Formula  Symmetry  System  Theory  N(E) within ~0.4 eV of EF [states/eV per atom]
TaMoN  P4/nmm  As_N center, 6.25% As  r²SCAN+SOC  0.278
Sc₂AsTe  C2/m  -  GGA-PBEsol  0.450